First-principles data

m-HfO$_2$, interstitial Fe, charge +3, spin 3/2, about Ci symmetry, nucleus: Fe with 4 O at 1.81 to 1.85 Å and 2 Hf at 2.58 to 2.59 Å, part of the defect and with the most spin
functional: PBEsol on HSE06 geometries
spin density integrated over the atom's Voronoi cell: 2.528 electrons

gas-phase reaction e + GeCl$_3$(OCH$_2$CF$_3$) → GeCl$_3$ + OCH$_2$CF$_3$⁺ + 2e with rearrangement of the cation
functional: ωB97M-V//ωB97X-D3(BJ)
remark: not checked against measurements
thermochemical threshold at 0 K: 11.40 eV

β-Si$_3$N$_4$, native Si interstitial, charge +2
functional: r2SCAN meta-GGA
remark: such values missed their lab check
average change in nitrogen 1s binding energy from its perfect-crystal value for 2 atoms 2.1 Å from the defect center (initial-state approximation): 2.48 eV
nitrogen 1s initial-state core-level shift (CLS) in binding energy with respect to the pristine crystal, for the one atom with the lower value among 2 inequivalent types 2.5 Å from the center of the defect: 1.57 eV
initial-state chemical shift of the nitrogen 1s binding energy, referenced to the perfect lattice, for the atom with the higher value of 2 distinct kinds lying 2.5 Å from the centre of the defect: 1.65 eV
N 1s XPS binding energy shift from the pristine host (initial-state approximation, one atom 2.8 Å away from the defect center): 1.03 eV
N 1s XPS binding energy shift from the pristine host (initial-state approximation, one atom 2.9 Å away from the defect center): 1.08 eV
N 1s XPS binding energy shift from the pristine host (initial-state approximation, one atom 3.0 Å away from the defect center): 1.33 eV

B2 ScRu, (111) top surface, current along [10-1], single crystal with fully diffuse surfaces
functional: r2SCAN + a Boltzmann size-effect model
remark: not checked against measurements; its bulk resistivity comes from a calculation that missed its lab check
ρ(295 K) of a square wire, w = h = 5 nm: 21.6 μΩ cm
ρ(295 K) of a square wire, w = h = 10 nm: 14.1 μΩ cm
ρ(295 K) of a square wire, w = h = 20 nm: 10.3 μΩ cm

reaction HI* + O* → OH* + I* on W(110)
functional: harmonic transition-state theory on optB88-vdW//rev-vdW-DF2
remark: the same calculation in rev-vdW-DF2 missed its lab check on barriers
lg(k$_f$/s⁻¹) at 200 °C, site-normalised, unit coverages: 11.0
lg(k$_f$/s⁻¹) at 300 °C, site-normalised, unit coverages: 11.3
lg(k$_f$/s⁻¹) at 400 °C, site-normalised, unit coverages: 11.5
log10 k$_b$ (s⁻¹ per site, unit coverages) at 300 °C: 3.0

α-quartz SiO2 (P3221), Zr on Si's site next to interstitial H, charge 0, spin 1/2, about C1 symmetry, nucleus: Zr with 4 O at 1.93 to 2.19 Å, part of the defect and with the most spin
functional: r2SCAN on HSE06 geometries
remark: this charge is never the stable one
spin density integrated over the atom's Voronoi cell: 0.567 electrons

gas-phase silylation Cu(dmap)2 + SiH4 → Cu(SiH3)(dmap) + Hdmap, Hdmap: 1-dimethylamino-2-propanol, dmap: 1-dimethylamino-2-propoxide
functional: transition-state theory with Eckart tunneling on ωB97M-V//ωB97X-D3(BJ)
remark: not checked against measurements
log₁₀ of the rate coefficient in cm³ molecule⁻¹ s⁻¹ at 100 °C in the high-pressure limit: -26.7
log₁₀ of the rate coefficient in cm³ molecule⁻¹ s⁻¹ at 200 °C in the high-pressure limit: -23.8
log₁₀ of the rate coefficient in cm³ molecule⁻¹ s⁻¹ at 300 °C in the high-pressure limit: -21.9
log₁₀ of the rate coefficient in cm³ molecule⁻¹ s⁻¹ at 400 °C in the high-pressure limit: -20.5

LaAlO$_3$ in non-crystalline form, reaction La-O + HF → La-F + H-O of one molecule with one La-O bond, at one 2.22 Å bond picked for a low product, with the attacked La bonded to 6 O, and the leaving O to 3 La at angles of 118° and 127° to the bond
functional: r2SCAN+rVV10
remark: this method missed its lab check on reaction energies; a learned potential made the glass; other bonds change too; the search is unsure in glasses with a metal; the molecule falls apart with no barrier; the attacked bond doesn't fully break
ΔE$_r$ with respect to the isolated gas molecule and the empty glass host (exothermic if < 0): -2.62 eV

elementary step CH$_3$CO* + * → CH$_3$C* + O* on Mo(110)
functional: r2SCAN+rVV10//rev-vdW-DF2
remark: not checked against measurements
ΔE of reaction with adsorbates at infinite separation: -1.80 eV

t-HfO$_2$:Gd (P42/nmc) with 6.25% Gd on the cation sublattice and 1.56% charge-compensating V_O on the O sublattice, clamped to the polar phase's (111) plane at -3% biaxial strain, in its own lowest orientation, one quasi-random Hf30Gd2O63 cell
functional: r2SCAN+rVV10
remark: not checked against measurements; the tetragonal cell is distorted, and is tetragonal only on average
tr(ε$_∞$)/3: 4.57

aqueous [SiF4(OH)]⁻, trigonal bipyramidal, singlet
functional: ωB97M-V/SMD//B3LYP-D4 with no outer waters
net atomic charge of silicon from intrinsic atomic orbitals: 2.05 e
mean partial charge per fluorine ligand in the intrinsic atomic orbital basis: -0.63 e
q$_{IAO}$(OH ligand): -0.52 e
IAO partial charge of the most positively charged hydrogen atom: 0.410 e

Al/Al via interface, fcc (111) on both sides, with 8 F atoms/nm² at the interface, listed from the bottom up, close-packed rows parallel, the two leads twinned
functional: PBEsol + Landauer transport
remark: the same calculation in r2SCAN missed its lab check on sharp joins of pure metals; an idealized interface
area-normalized resistance: 1.79 fΩ m²
average electron reflection coefficient: 72.5 %
area-normalized Landauer conductance: 0.4055 ×10¹⁵ S/m²

H_O defect, a single H in place of O, in a-InGaZnO$_4$, charge -1, with H bonded to In at 1.71 Å, and 2.49 Å from the nearest O
functional: r2SCAN meta-GGA
remark: a learned potential made the glass; this method's wavenumbers just missed their lab check
highest harmonic wavenumber of H: 1818 cm-1
Bader net charge on hydrogen: -0.36 e

homogeneous gas-phase protolytic reaction between SiH$_2$I$_2$ and HCOOH producing SiH$_2$IOCHO and HI
functional: transition-state theory with Eckart tunneling on PW6B95-D3(BJ)//ωB97X-D3(BJ)
remark: the same calculation in ωB97M-V missed its lab check on rates
log₁₀ of the rate coefficient in cm³ molecule⁻¹ s⁻¹ at 100 °C in the high-pressure limit: -24.2
log₁₀ of the rate coefficient in cm³ molecule⁻¹ s⁻¹ at 200 °C in the high-pressure limit: -22.1
log₁₀ of the rate coefficient in cm³ molecule⁻¹ s⁻¹ at 300 °C in the high-pressure limit: -20.8
log₁₀ of the rate coefficient in cm³ molecule⁻¹ s⁻¹ at 400 °C in the high-pressure limit: -19.8

gas-phase reaction Si(CH3)3(NHSi(CH3)3) + SiF(OSiH3)3 → SiF(CH3)3 + Si(CH3)3(NHSi(OSiH3)3), second reactant: a molecular model of a fluoride; surface modeled: silica
functional: transition-state theory with Eckart tunneling on r2SCAN-D4//ωB97X-D3(BJ)
remark: not checked against measurements; part of the path wasn't followed, so the barrier may be higher
log₁₀ of the rate coefficient in cm³ molecule⁻¹ s⁻¹ at 100 °C in the high-pressure limit: -32.7
log₁₀ of the rate coefficient in cm³ molecule⁻¹ s⁻¹ at 200 °C in the high-pressure limit: -29.7
log₁₀ of the rate coefficient in cm³ molecule⁻¹ s⁻¹ at 300 °C in the high-pressure limit: -27.7
log₁₀ of the rate coefficient in cm³ molecule⁻¹ s⁻¹ at 400 °C in the high-pressure limit: -26.3

gaseous RhCp(C4H6)⁺, doublet, cation of: (butadiene)(cyclopentadienyl)rhodium
functional: ωB97X-D3(BJ)
Hirshfeld charge q(Rh): 0.45 e
Hirshfeld charge on the Cp ligand: 0.27 e
Hirshfeld charge on the butadiene ligand: 0.28 e
Hirshfeld N$_α$ − N$_β$ for the Rh atom: 0.51
Hirshfeld spin population of the cyclopentadienyl (Cp) group: 0.26
Hirshfeld spin population on the butadiene ligand: 0.23

the gas-phase reaction LaCp2(NiPr2) → LaCp2 + NiPr2
functional: a collision-limit estimate on ωB97M(2)//PBE0-D3(BJ)
remark: not checked against measurements
upper bound on log10(k∞/s⁻¹) at 200 °C: -19.2
upper bound on log10(k∞/s⁻¹) at 300 °C: -12.4
upper bound on log10(k∞/s⁻¹) at 400 °C: -7.6

gaseous RhBr3, name: rhodium tribromide
functional: r2SCAN-D4//ωB97X-D3(BJ)
remark: not checked against measurements; a ground state's spin is unsure; the ion may have a lower form
adiabatic ionisation energy: 8.83 eV

GaN(0001) after 7.6 HCl per nm² adsorb on a surface having three Ga–OH and one Ga–H$_2$O per four top-layer Ga atoms, removal of one surface atom as GaCl3(g), 1.05 nm² cell
functional: HSE06//r2SCAN+rVV10
remark: not checked against measurements; a rebuilt layer, which a real surface needn't reach; an upper bound; the polar slab has an unscreened field; the starting surface has a lower form
ΔE$_{rem}$ (minimum over sites found, any ligands supplied by the surface): 0.97 eV

pristine rhodium (111) substrate, C atom (in C4H9S; bonded to 2 H, C and S) of reacted BuSH (split into C4H9S (on Rh) and H (on Rh)), coverage 1.01 per nm²
functional: PBEsol ΔSCF on r2SCAN+rVV10 geometries
remark: its lab check passed, but had no case like this; other products may be lower
C 1s binding energy (referenced to the Fermi level, calibrated to one measured line): 284.84 eV

decomposition of adsorbed SiCl$_2$OC(CH$_3$)(CHC(CH$_3$)(O)) to adsorbed acetylacetonate and adsorbed SiCl$_2$ on the silicon-terminated (111) surface of NiSi$_2$, acac: acetylacetonate
functional: RPBE//rev-vdW-DF2
remark: not checked against measurements
ΔE of reaction with adsorbates at infinite separation: 0.52 eV

hydroxylated monoclinic ZrO2(-111), with 4.5 bridging OH per nm², reaction Ru(EtCp)2 → Ru(EtCp)* + EtCp* (Ru(EtCp)2 = bis(ethylcyclopentadienyl)ruthenium), 1.33 nm² cell, gas at 10 Pa
functional: transition-state theory on HSE06-D3(BJ)//r2SCAN+rVV10
remark: r2SCAN+rVV10 missed its lab check on sticking probabilities; the saddle may be that of another motion; with estimated vibrations
log10[k(250 °C)/s⁻¹] for the adsorbed precursor state reacting: -11.4

the aqueous cleavage of the Si-O bond of Si(OH)3-OSiH3 (a cluster model of SiO2) by HO2⁻ (keeping its O-O bond), 3 further explicit waters, etchant at 1 mol/L, associative path
functional: LC-ωPBE-D3(BJ)/SMD//B3LYP-D4
remark: this method missed its lab check
ΔG$_{RC}$ relative to isolated reactants (T = 25 °C): -18.1 kJ/mol
free energy of the Si–O bond-forming transition state TS1 relative to the isolated reactants at 25 °C: 24.9 kJ/mol
Gibbs free energy of the intermediate (adduct) relative to the separated reactants at 25 °C: 10.0 kJ/mol
ΔG of TS2 vs. separated reactants (Si–O cleavage, 25 °C): 53.6 kJ/mol
ΔG of the product complex vs. separated reactants (25 °C): 10.7 kJ/mol

Li interstitial in a-Si$_3$N$_4$, Fermi level at mid-gap
functional: r2SCAN meta-GGA
remark: not checked against measurements; a learned potential made the glass; the guest binds to a flaw of the glass in some cells
energetically favoured charge state: 1 e

the gas-phase reaction Nb(NtBu)(OMe)3 → Nb(NtBu)(OMe)2 + OMe
functional: PBE0-D3(BJ)
Nb-O bond length to the leaving ligand in the reactant: 1.898 Å
total Wiberg-Mayer bond order to the dissociating ligand: 0.89
relaxed bond force constant k$_{relaxed}$ for the bond that dissociates: 368 N/m
total Bader charge of the departing ligand in the reactant complex: -0.60 e
electronic dissociation energy to frozen fragments: 465 kJ/mol

Y,V-codoped polar orthorhombic ZrO$_2$ (Pca2₁) with 9.38% Y and 9.38% V on the cation sites, stress-free, one quasi-random Zr26Y3V3O64 cell
functional: HSE06 hybrid DFT
remark: not checked against measurements; the polar phase is strongly distorted
a: 5.354 Å
lattice constant b: 5.056 Å
cell parameter c: 5.101 Å

bare Ru(0001), reaction Ru(EtCp)2 → C14H17Ru* + H* (by C-H scission; Ru(EtCp)2 = bis(ethylcyclopentadienyl)ruthenium) at a full inhibitor layer of benzaldehyde (bound by benzaldehyde → C7H5O* + ½ H2; 2.5 per nm²), 1.57 nm² cell
functional: r2SCAN+rVV10
remark: the inhibitors move aside, over an unknown barrier
TS bond length of the reacting C–H pair: 1.69 Å
TS bond length of the reacting H–Ru pair: 1.67 Å
TS bond length of the reacting C–Ru pair: 2.21 Å

gaseous BH2(iPr), name: isopropylborane
functional: r2SCAN-D4//ωB97X-D3(BJ)
adiabatic ionisation energy: 9.17 eV

HF adsorbed on hydroxylated α-Al2O3(0001), with 15.3 bridging OH per nm², coverage 0.73 per nm², intact
functional: rev-vdW-DF2//r2SCAN+rVV10
remark: not checked against measurements
E$_{ad}$ (negative values indicate attraction to the surface): -0.90 eV

gaseous MoH5⁻, triplet, anion of: molybdenum pentahydride
functional: ωB97X-D3(BJ)
zero-point energy E$_{ZP}$: 0.735 eV
min. harmonic vib. freq.: 152 cm-1
largest harmonic wavenumber: 1883 cm-1

amorphous indium gallium zinc oxide with an atomic ratio of In:Ga:Zn = 2:1:1, O atom (bonded to 1 In, 1 Ga and 1 Zn; 3.16 Å from the defect) at interstitial H (charge -1; as H on metal; nearest metals In at 1.9 Å, In at 1.9 Å, In at 2.9 Å, Zn at 3.3 Å and Ga at 3.4 Å)
functional: LAK on r2SCAN geometries
remark: such values missed their lab check; a learned potential made the glass; usually not the lowest form at this charge
¹⁷O quadrupolar coupling constant C_Q: 4.32 MHz

gas-phase reaction CoCl2(tmeda) + HF → CoFCl(tmeda) + HCl, tmeda: tetramethylethylenediamine
functional: ωB97M-V//PBE0-D3(BJ)
remark: not checked against measurements
ΔH(298 K) of reaction: 49.2 kJ/mol
Gibbs free energy of reaction at 298 K and 1 bar: 45 kJ/mol
Gibbs free energy of reaction at 500 K and 1 bar: 42 kJ/mol
Gibbs free energy of reaction at 700 K and 1 bar: 39 kJ/mol